formula; case; method; remark; shortest lattice constant [Å]; middle lattice constant [Å]; longest lattice constant [Å]; volume per formula unit [Å³]; largest displacement from an ideal site [Å]
anatase TiO2 supercell of 8 formula units with 2 Y and 1 Mo substituting for Ti; lowest arrangement found, stress-free, space group P1; r²SCAN+rVV10; "not checked against measurements; the anatase cell is partly reconstructed"; 3.720; 3.829; 10.612; 37.12; 1.26